{"formula": "BiO2", "sg": "C2/c", "xc": "G0W0@r²SCAN (with r²SCAN's spin-orbit coupling added)", "calculated least direct gap by G0W0 with spin-orbit coupling [eV]": 2.62, "calculated excess of the least direct gap over the band gap by G0W0 with spin-orbit coupling [eV]": 0.10}
{"formula": "Ba2PtO3", "sg": "Immm", "xc": "G0W0@r²SCAN (with r²SCAN's spin-orbit coupling added)", "calculated least direct gap by G0W0 with spin-orbit coupling [eV]": 1.97, "calculated excess of the least direct gap over the band gap by G0W0 with spin-orbit coupling [eV]": 0.06}
{"formula": "GeO2", "sg": "Pbca", "xc": "G0W0@r²SCAN (with r²SCAN's spin-orbit coupling added)", "calculated least direct gap by G0W0 with spin-orbit coupling [eV]": 4.96, "calculated excess of the least direct gap over the band gap by G0W0 with spin-orbit coupling [eV]": 0.02}
{"formula": "BaPb3S4", "sg": "Pm-3m", "xc": "G0W0@r²SCAN (with r²SCAN's spin-orbit coupling added)", "calculated least direct gap by G0W0 with spin-orbit coupling [eV]": 0.81, "calculated excess of the least direct gap over the band gap by G0W0 with spin-orbit coupling [eV]": 0.00}
{"formula": "anglesite (PbSO4)", "xc": "G0W0@r²SCAN (with r²SCAN's spin-orbit coupling added)", "calculated least direct gap by G0W0 with spin-orbit coupling [eV]": 6.36, "calculated excess of the least direct gap over the band gap by G0W0 with spin-orbit coupling [eV]": 0.22}
{"formula": "Ba3Ge2O4", "sg": "R-3m", "xc": "G0W0@r²SCAN (with r²SCAN's spin-orbit coupling added)", "calculated least direct gap by G0W0 with spin-orbit coupling [eV]": 0.74, "calculated excess of the least direct gap over the band gap by G0W0 with spin-orbit coupling [eV]": 0.00}
{"formula": "Na2Ba3HgPo2Te2", "sg": "R-3m", "xc": "G0W0@r²SCAN (with r²SCAN's spin-orbit coupling added)", "calculated least direct gap by G0W0 with spin-orbit coupling [eV]": 2.17, "calculated excess of the least direct gap over the band gap by G0W0 with spin-orbit coupling [eV]": 0.31}
{"formula": "Cs4Te3Se", "sg": "Cmmm", "xc": "G0W0@r²SCAN (with r²SCAN's spin-orbit coupling added)", "calculated least direct gap by G0W0 with spin-orbit coupling [eV]": 2.13, "calculated excess of the least direct gap over the band gap by G0W0 with spin-orbit coupling [eV]": 0.27}
{"formula": "HgCd3TeS3", "sg": "Cm", "xc": "G0W0@r²SCAN (with r²SCAN's spin-orbit coupling added)", "calculated least direct gap by G0W0 with spin-orbit coupling [eV]": 1.44, "calculated excess of the least direct gap over the band gap by G0W0 with spin-orbit coupling [eV]": 0.00}
{"formula": "AsS7", "sg": "P1", "xc": "G0W0@r²SCAN (with r²SCAN's spin-orbit coupling added)", "calculated least direct gap by G0W0 with spin-orbit coupling [eV]": 3.75, "calculated excess of the least direct gap over the band gap by G0W0 with spin-orbit coupling [eV]": 0.18}
{"formula": "Sr3GeSe3S", "sg": "R3m", "xc": "G0W0@r²SCAN (with r²SCAN's spin-orbit coupling added)", "calculated least direct gap by G0W0 with spin-orbit coupling [eV]": 2.20, "calculated excess of the least direct gap over the band gap by G0W0 with spin-orbit coupling [eV]": 0.00}
{"formula": "NaLiBi2Se4", "sg": "R3m", "xc": "G0W0@r²SCAN (with r²SCAN's spin-orbit coupling added)", "calculated least direct gap by G0W0 with spin-orbit coupling [eV]": 1.12, "calculated excess of the least direct gap over the band gap by G0W0 with spin-orbit coupling [eV]": 0.44}
{"formula": "LiMg2AlS4", "sg": "Pmn2_1", "xc": "G0W0@r²SCAN", "calculated least direct gap by G0W0 with spin-orbit coupling [eV]": 5.93, "calculated excess of the least direct gap over the band gap by G0W0 with spin-orbit coupling [eV]": 0.00}
{"formula": "Na2HfTe3", "sg": "C2/m", "xc": "G0W0@r²SCAN (with r²SCAN's spin-orbit coupling added)", "calculated least direct gap by G0W0 with spin-orbit coupling [eV]": 2.03, "calculated excess of the least direct gap over the band gap by G0W0 with spin-orbit coupling [eV]": 0.37}
{"formula": "K3Bi3SnS8", "sg": "R-3m", "xc": "G0W0@r²SCAN (with r²SCAN's spin-orbit coupling added)", "calculated least direct gap by G0W0 with spin-orbit coupling [eV]": 2.69, "calculated excess of the least direct gap over the band gap by G0W0 with spin-orbit coupling [eV]": 0.54}
{"formula": "SrCa2Sn2O7", "sg": "Cmc21", "xc": "G0W0@r²SCAN (with r²SCAN's spin-orbit coupling added)", "calculated least direct gap by G0W0 with spin-orbit coupling [eV]": 5.00, "calculated excess of the least direct gap over the band gap by G0W0 with spin-orbit coupling [eV]": 0.14}
{"formula": "alpha-Ga2O3", "sg": "R-3c", "xc": "G0W0@r²SCAN (with r²SCAN's spin-orbit coupling added)", "calculated least direct gap by G0W0 with spin-orbit coupling [eV]": 5.49, "calculated excess of the least direct gap over the band gap by G0W0 with spin-orbit coupling [eV]": 0.27}
{"formula": "Y2Se3", "sg": "C2/c", "xc": "G0W0@r²SCAN (with r²SCAN's spin-orbit coupling added)", "calculated least direct gap by G0W0 with spin-orbit coupling [eV]": 2.64, "calculated excess of the least direct gap over the band gap by G0W0 with spin-orbit coupling [eV]": 0.11}
{"formula": "LiHgZnInSe2S2", "sg": "P1", "xc": "G0W0@r²SCAN (with r²SCAN's spin-orbit coupling added)", "calculated least direct gap by G0W0 with spin-orbit coupling [eV]": 2.29, "calculated excess of the least direct gap over the band gap by G0W0 with spin-orbit coupling [eV]": 0.00}
{"formula": "Hg5Zn3S8", "sg": "I-4m2", "xc": "G0W0@r²SCAN (with r²SCAN's spin-orbit coupling added)", "calculated least direct gap by G0W0 with spin-orbit coupling [eV]": 1.24, "calculated excess of the least direct gap over the band gap by G0W0 with spin-orbit coupling [eV]": 0.00}
{"formula": "AgIn3Te2Se3", "sg": "P1", "xc": "G0W0@r²SCAN (with r²SCAN's spin-orbit coupling added)", "calculated least direct gap by G0W0 with spin-orbit coupling [eV]": 1.51, "calculated excess of the least direct gap over the band gap by G0W0 with spin-orbit coupling [eV]": 0.00}
{"formula": "Lu2MgSiO6", "sg": "P2_1/c", "xc": "G0W0@r²SCAN (with r²SCAN's spin-orbit coupling added)", "calculated least direct gap by G0W0 with spin-orbit coupling [eV]": 8.64, "calculated excess of the least direct gap over the band gap by G0W0 with spin-orbit coupling [eV]": 0.11}
{"formula": "CaO", "sg": "Cmcm", "xc": "G0W0@r²SCAN", "calculated least direct gap by G0W0 with spin-orbit coupling [eV]": 5.62, "calculated excess of the least direct gap over the band gap by G0W0 with spin-orbit coupling [eV]": 0.00}
{"formula": "BiIn2O3F3", "sg": "P2/c", "xc": "G0W0@r²SCAN (with r²SCAN's spin-orbit coupling added)", "calculated least direct gap by G0W0 with spin-orbit coupling [eV]": 4.09, "calculated excess of the least direct gap over the band gap by G0W0 with spin-orbit coupling [eV]": 0.00}
{"formula": "Zn2(NH3)Se2", "sg": "Pmn2_1", "xc": "G0W0@r²SCAN (with r²SCAN's spin-orbit coupling added)", "calculated least direct gap by G0W0 with spin-orbit coupling [eV]": 3.14, "calculated excess of the least direct gap over the band gap by G0W0 with spin-orbit coupling [eV]": 0.00}
{"formula": "Ag2HgGeTe2S2", "sg": "C2", "xc": "G0W0@r²SCAN (with r²SCAN's spin-orbit coupling added)", "calculated least direct gap by G0W0 with spin-orbit coupling [eV]": 0.74, "calculated excess of the least direct gap over the band gap by G0W0 with spin-orbit coupling [eV]": 0.00}
{"formula": "PbO", "sg": "Pnma", "xc": "G0W0@r²SCAN (with r²SCAN's spin-orbit coupling added)", "calculated least direct gap by G0W0 with spin-orbit coupling [eV]": 2.84, "calculated excess of the least direct gap over the band gap by G0W0 with spin-orbit coupling [eV]": 0.22}
{"formula": "GaAsO4", "sg": "P2_1/c", "xc": "G0W0@r²SCAN (with r²SCAN's spin-orbit coupling added)", "calculated least direct gap by G0W0 with spin-orbit coupling [eV]": 5.79, "calculated excess of the least direct gap over the band gap by G0W0 with spin-orbit coupling [eV]": 0.15}
{"formula": "CdS2", "sg": "P-42_1m", "xc": "G0W0@r²SCAN (with r²SCAN's spin-orbit coupling added)", "calculated least direct gap by G0W0 with spin-orbit coupling [eV]": 3.00, "calculated excess of the least direct gap over the band gap by G0W0 with spin-orbit coupling [eV]": 0.22}
{"formula": "CsIrTe2", "sg": "R-3m", "xc": "G0W0@r²SCAN (with r²SCAN's spin-orbit coupling added)", "calculated least direct gap by G0W0 with spin-orbit coupling [eV]": 1.56, "calculated excess of the least direct gap over the band gap by G0W0 with spin-orbit coupling [eV]": 0.16}
{"formula": "As2Te3", "sg": "Cm", "xc": "G0W0@r²SCAN (with r²SCAN's spin-orbit coupling added)", "calculated least direct gap by G0W0 with spin-orbit coupling [eV]": 0.74, "calculated excess of the least direct gap over the band gap by G0W0 with spin-orbit coupling [eV]": 0.17}
{"formula": "Ga3Al2O6(AsO4)", "sg": "R-3", "xc": "G0W0@r²SCAN (with r²SCAN's spin-orbit coupling added)", "calculated least direct gap by G0W0 with spin-orbit coupling [eV]": 5.14, "calculated excess of the least direct gap over the band gap by G0W0 with spin-orbit coupling [eV]": 0.33}